Calculations on C₁₂H₁₄BiBr₅N₂ in P2₁ with r2SCAN shifted to the HSE06 gap + spin-orbit coupling yield a refractive index n (λ → ∞) of 2.03, an electronic dielectric constant of 4.13, a real part of the complex refractive index at 589 nm of 2.54, a long-wavelength birefringence of 0.229, a birefringence at a wavelength of 589 nm of 1.080 and an energy at which direct absorption first reaches 1 per micrometre of 2.09 eV.
In experiments on Be2(BO3)(OH)(H2O) (berborite), the refractive index is 1.58 (at 589 nm). Calculations on Be₂(BO₃)(OH)·H₂O in Cc with r2SCAN+rVV10 shifted to the HSE06 gap yield a refractive index n (λ → ∞) of 1.53, an electronic dielectric constant of 2.35, a real part of the complex refractive index at 589 nm of 1.54, a long-wavelength birefringence of 0.088, a birefringence at a wavelength of 589 nm of 0.091 and an Abbe number Vd of 92.